Simulation summary

## the reaction Ti(CH3)Cl3* → TiCl3* + CH3* on Al-terminated γ-TiAl(110) precovered with 6.6 C2H5 per nm², 1.37 nm² cell
harmonic transition-state theory on RPBE//rev-vdW-DF2 results
remark: the surface itself rearranges; an adsorbed state may be short-lived; the barrier may be far too high, as the path may not begin at the reactant's lowest pose; the layer rearranges into a higher form than its reference, and a lower one may exist; may include a further rebuilding of the surface; may be too fast, as any rise to the separated fragments isn't counted; the reactant is unbound in this method, so this means little
log10 of the forward rate constant in s⁻¹ (200 °C): -43.8
log10 of the forward rate constant in s⁻¹ (300 °C): -34.5
log10 of the forward rate constant in s⁻¹ (400 °C): -28.0

## the reaction SiHCl3* → SiHCl2* + Cl* on Si-terminated C54-TiSi2(111) precovered with 8.8 Si per nm², 1.36 nm² cell
harmonic transition-state theory on RPBE//rev-vdW-DF2 results
remark: the reactant is unbound in this method, so this means little
log10 of the forward rate constant in s⁻¹ (200 °C): 0.2
log10 of the forward rate constant in s⁻¹ (300 °C): 2.3
log10 of the forward rate constant in s⁻¹ (400 °C): 3.8

## reaction Al(CH3CH(CH2)CH3)(iPr-amd)* → Al(CH3CH(CH2)CH3)* + iPr-amd* on Al-terminated NiAl(100), iPr-amd: N,N'-diisopropylacetamidinate
harmonic transition-state theory on r2SCAN+rVV10//rev-vdW-DF2 results
remark: the same calculation in rev-vdW-DF2 missed its lab check on barriers; DFT didn't follow the whole path
log10 of the forward rate constant in s⁻¹ (200 °C): 1.9
log10 of the forward rate constant in s⁻¹ (300 °C): 3.9
log10 of the forward rate constant in s⁻¹ (400 °C): 5.3
log10 of the backward rate constant in s⁻¹ (300 °C, per site at unit coverages): -1.5

## reaction Ru(CH3)Cp(CO)2* → Ru(CH3)(CO)2* + (Cp)* on Ru(0001) precovered with 10.1 O per nm², in-plane cell area 1.59 nm²
harmonic transition-state theory on RPBE//rev-vdW-DF2 results
remark: DFT didn't follow the whole path; may be too fast, as any rise to the separated fragments isn't counted; the reactant is unbound in this method, so this means little
log10 of the forward rate constant in s⁻¹ (200 °C): -0.1
log10 of the forward rate constant in s⁻¹ (300 °C): 2.5
log10 of the forward rate constant in s⁻¹ (400 °C): 4.3

## HCOOH(ads) → HCOO(ads) + H(ads) on Mo(110) at a CO precoverage of 7.1 nm⁻², in-plane cell area 1.12 nm²
harmonic transition-state theory on r2SCAN+rVV10//rev-vdW-DF2 results
remark: the same calculation in rev-vdW-DF2 missed its lab check on clean surfaces' barriers; the layer rearranges into a higher form than its reference, and a lower one may exist
log10 of the forward rate constant in s⁻¹ (200 °C): 6.6
log10 of the forward rate constant in s⁻¹ (300 °C): 7.8
log10 of the forward rate constant in s⁻¹ (400 °C): 8.6
log10 of the backward rate constant in s⁻¹ (300 °C, per site at unit coverages): -0.9

## CH3OH(a) → CH3(a) + OH(a) on fluorine-precovered iridium (211) at 12.8 F nm⁻², in-plane cell area 1.09 nm²
harmonic transition-state theory on rev-vdW-DF2 results
remark: this method missed its lab check on clean surfaces' barriers; the barrier may be far too high, as the path may not begin at the reactant's lowest pose
log10 of the forward rate constant in s⁻¹ (200 °C): -5.9
log10 of the forward rate constant in s⁻¹ (300 °C): -2.6
log10 of the forward rate constant in s⁻¹ (400 °C): -0.2

## the reaction SiF2N(CH3)2* → SiFN(CH3)2* + F* on Mo/Si-terminated tetragonal MoSi2(110)
harmonic transition-state theory on RPBE//rev-vdW-DF2 results
log10 of the forward rate constant in s⁻¹ (200 °C): 4.2
log10 of the forward rate constant in s⁻¹ (300 °C): 6.0
log10 of the forward rate constant in s⁻¹ (400 °C): 7.2
log10 of the backward rate constant in s⁻¹ (300 °C, per site at unit coverages): 11.2

## Al(CH3)2Cl(a) → Al(CH3)Cl(a) + CH3(a) on the rhodium (100) surface
harmonic transition-state theory on optB88-vdW//rev-vdW-DF2 results
remark: the same calculation in rev-vdW-DF2 missed its lab check on barriers; it probably has a faster way to split; the saddle is mainly another motion than the bond's breaking
log10 of the forward rate constant in s⁻¹ (200 °C): 12.6
log10 of the forward rate constant in s⁻¹ (300 °C): 12.6
log10 of the forward rate constant in s⁻¹ (400 °C): 12.6
log10 of the backward rate constant in s⁻¹ (300 °C, per site at unit coverages): 8.9
log10 of the reaction probability per collision from the gas (300 °C): 0.0

## the reaction CH3CHCH2N(CH3)CH3* → CH3CHCH2* + N(CH3)2* on Al/Cu-terminated θ-CuAl2(101)
harmonic transition-state theory on RPBE//rev-vdW-DF2 results
log10 of the forward rate constant in s⁻¹ (200 °C): 4.7
log10 of the forward rate constant in s⁻¹ (300 °C): 6.5
log10 of the forward rate constant in s⁻¹ (400 °C): 7.8
log10 of the backward rate constant in s⁻¹ (300 °C, per site at unit coverages): 2.2

## HCl* → Cl* + H* on Si-terminated NbSi2(10-12) with 13.7 F/nm² precoverage, in-plane cell area 1.53 nm²
harmonic transition-state theory on rev-vdW-DF2 results
remark: this method missed its lab check on clean surfaces' barriers; the surface itself rearranges; the layer rearranges into a higher form than its reference, and a lower one may exist; may include a further rebuilding of the surface
log10 of the forward rate constant in s⁻¹ (200 °C): 7.3
log10 of the forward rate constant in s⁻¹ (300 °C): 7.9
log10 of the forward rate constant in s⁻¹ (400 °C): 8.3
log10 of the backward rate constant in s⁻¹ (300 °C, per site at unit coverages): 2.4

## reaction Sc(Me-amd)Cp2* → ScCp2* + Me-amd* on Al/Sc-terminated Al3Sc(111) precovered with 2.0 (Cp) per nm², 2.03 nm² cell, Me-amd: N,N'-dimethylacetamidinate
harmonic transition-state theory on RPBE//rev-vdW-DF2 results
remark: the barrier may be too high, as the path starts above the reactants' lowest state; the layer rearranges into a higher form than its reference, and a lower one may exist; DFT didn't follow the whole path; may be too fast, as any rise to the separated fragments isn't counted; the reactant is unbound in this method, so this means little
log10 of the forward rate constant in s⁻¹ (200 °C): -25.2
log10 of the forward rate constant in s⁻¹ (300 °C): -19.0
log10 of the forward rate constant in s⁻¹ (400 °C): -14.7

## dissociation of adsorbed SiCl2F into adsorbed SiClF and Cl on the Si/Ti-terminated Ti5Si3(0001) surface
harmonic transition-state theory on RPBE//rev-vdW-DF2 results
remark: the program warned about an electronic state
log10 of the forward rate constant in s⁻¹ (200 °C): 4.8
log10 of the forward rate constant in s⁻¹ (300 °C): 6.1
log10 of the forward rate constant in s⁻¹ (400 °C): 7.1
log10 of the backward rate constant in s⁻¹ (300 °C, per site at unit coverages): -3.1

## reaction NH3* → NH2* + H* on Al-terminated D023-ZrAl3(110)
harmonic transition-state theory on RPBE//rev-vdW-DF2 results
log10 of the forward rate constant in s⁻¹ (200 °C): 3.1
log10 of the forward rate constant in s⁻¹ (300 °C): 4.7
log10 of the forward rate constant in s⁻¹ (400 °C): 5.9
log10 of the backward rate constant in s⁻¹ (300 °C, per site at unit coverages): -1.4
log10 of the reaction probability per collision from the gas (300 °C): -5.6

## reaction AlH3(N(CH3)3)* → AlH2(N(CH3)3)* + H* on Al-terminated RuAl(100) precovered with 7.4 CO per nm², in-plane cell area 1.07 nm²
harmonic transition-state theory on rev-vdW-DF2 results
remark: this method missed its lab check on clean surfaces' barriers; may be too fast, as any rise to the separated fragments isn't counted
log10 of the forward rate constant in s⁻¹ (200 °C): 2.1
log10 of the forward rate constant in s⁻¹ (300 °C): 4.1
log10 of the forward rate constant in s⁻¹ (400 °C): 5.6
log10 of the reaction probability per collision from the gas (300 °C, if the layer doesn't block it): 0.0

## O*-assisted transformation of Co(acac)3* into Co(CH3C(O)CHC(CH2)O)(acac)2* and OH* on Co(0001), acac: acetylacetonate
harmonic transition-state theory on r2SCAN+rVV10//rev-vdW-DF2 results
remark: the same calculation in rev-vdW-DF2 missed its lab check on barriers; its magnetic state may differ from rev-vdW-DF2's; the barrier may be far too high, as the path may not begin at the reactant's lowest pose; only an estimate, as no saddle converged
log10 of the forward rate constant in s⁻¹ (200 °C, per site at unit coverages): 5.1
log10 of the forward rate constant in s⁻¹ (300 °C, per site at unit coverages): 6.5
log10 of the forward rate constant in s⁻¹ (400 °C, per site at unit coverages): 7.4
log10 of the backward rate constant in s⁻¹ (300 °C, per site at unit coverages): 3.3

## elementary step IrF6* → IrF5* + F* on IrAl(110) (Al/Ir termination, CH3CH(CH2)CH3 precoverage 2.9 nm⁻²), in-plane cell area 1.02 nm²
harmonic transition-state theory on optB88-vdW//rev-vdW-DF2 results
remark: the same calculation in rev-vdW-DF2 missed its lab check on clean surfaces' barriers; may be too fast, as any rise to the separated fragments isn't counted
log10 of the forward rate constant in s⁻¹ (200 °C): 11.4
log10 of the forward rate constant in s⁻¹ (300 °C): 11.7
log10 of the forward rate constant in s⁻¹ (400 °C): 11.8

## reaction ZrCp2Cl2* + SiI3* → ZrCp2Cl* + SiClI3* on Si-terminated ZrSi2(021) (axes c < a < b)
harmonic transition-state theory on RPBE//rev-vdW-DF2 results
remark: close to its periodic image, so may depend on the cell's size; only an estimate, as no saddle converged
log10 of the forward rate constant in s⁻¹ (200 °C, per site at unit coverages): 3.3
log10 of the forward rate constant in s⁻¹ (300 °C, per site at unit coverages): 5.2
log10 of the forward rate constant in s⁻¹ (400 °C, per site at unit coverages): 6.3
log10 of the backward rate constant in s⁻¹ (300 °C, per site at unit coverages): 13.1

## dissociation of adsorbed CH3CHCH3 into adsorbed CH3CCH3 and H on Ni/Si-terminated NiSi(010) (b < a < c setting)
harmonic transition-state theory on optB88-vdW//rev-vdW-DF2 results
remark: the same calculation in rev-vdW-DF2 missed its lab check on barriers
log10 of the forward rate constant in s⁻¹ (200 °C): 2.6
log10 of the forward rate constant in s⁻¹ (300 °C): 4.4
log10 of the forward rate constant in s⁻¹ (400 °C): 5.8
log10 of the backward rate constant in s⁻¹ (300 °C, per site at unit coverages): 4.1

## the reaction Al(N(CH3)2)Cl2* → Al(N(CH3)2)Cl* + Cl* on Al-terminated Ni2Al3(10-11)
harmonic transition-state theory on r2SCAN+rVV10//rev-vdW-DF2 results
remark: the same calculation in rev-vdW-DF2 missed its lab check on barriers
log10 of the forward rate constant in s⁻¹ (200 °C): 8.8
log10 of the forward rate constant in s⁻¹ (300 °C): 9.5
log10 of the forward rate constant in s⁻¹ (400 °C): 10.1
log10 of the backward rate constant in s⁻¹ (300 °C, per site at unit coverages): 8.9
log10 of the reaction probability per collision from the gas (300 °C): 0.0

## Mo(NH3)I2* → MoI2* + NH3* on the Mo/N-terminated β-Mo2N(001) surface
harmonic transition-state theory on rev-vdW-DF2 results
remark: this method missed its lab check on barriers; the barrier may be far too high, as the path may not begin at the reactant's lowest pose
log10 of the forward rate constant in s⁻¹ (200 °C): 6.5
log10 of the forward rate constant in s⁻¹ (300 °C): 7.7
log10 of the forward rate constant in s⁻¹ (400 °C): 8.6

## elementary step OC(O)CHC(O)O* + * → OC(O)CC(O)O* + H* on Pt(111)
harmonic transition-state theory on r2SCAN+rVV10//rev-vdW-DF2 results
remark: the same calculation in rev-vdW-DF2 missed its lab check on barriers
log10 of the forward rate constant in s⁻¹ (200 °C): 5.4
log10 of the forward rate constant in s⁻¹ (300 °C): 6.8
log10 of the forward rate constant in s⁻¹ (400 °C): 7.9
log10 of the backward rate constant in s⁻¹ (300 °C, per site at unit coverages): 6.3

## adsorbed Co(CH2CHCH2)(CO)3 splitting into adsorbed Co(CH2CHCH2)(CO)2 and adsorbed CO on the Si-terminated (111) facet of CoSi2, precovered with 2.7 N(CH3)2 nm⁻², in-plane cell area 1.49 nm²
harmonic transition-state theory on optB88-vdW//rev-vdW-DF2 results
remark: the same calculation in rev-vdW-DF2 missed its lab check on clean surfaces' barriers; the path may rise further; only an estimate, as no saddle converged; may be too fast, as any rise to the separated fragments isn't counted
log10 of the forward rate constant in s⁻¹ (200 °C): 7.3
log10 of the forward rate constant in s⁻¹ (300 °C): 7.9
log10 of the forward rate constant in s⁻¹ (400 °C): 8.4

## scission of surface-bound Hf(NH)Br4 into surface-bound HfBr4 and NH on the Hf/N termination of HfN(100)
harmonic transition-state theory on rev-vdW-DF2 results
remark: this method missed its lab check on barriers; the saddle has no imaginary mode on a rigid slab; the barrier may be too low, as DFT didn't follow the whole path
log10 of the forward rate constant in s⁻¹ (200 °C): -8.8
log10 of the forward rate constant in s⁻¹ (300 °C): -5.1
log10 of the forward rate constant in s⁻¹ (400 °C): -2.6
log10 of the backward rate constant in s⁻¹ (300 °C, per site at unit coverages): 3.0